Calculated properties

strained cells' levels (r2SCAN, without spin-orbit coupling) gives K2TeSe3 (P2_1/c) a holes' deformation potential of 0.7 eV.